DFT results

compound  system  method  remark  ⁷¹Ga quadrupolar coupling constant C_Q [MHz]  electric field gradient asymmetry parameter
low-density a-InGaZnO4 (ρ = 4.75 g/cm³)  Ga atom (bonded to 4 O at 1.81 to 1.88 Å), defect-free, quenched sample 3  r²SCAN  such values missed their lab check; a learned potential made the glass; the sign means little, as η is near 1  -8.9  0.95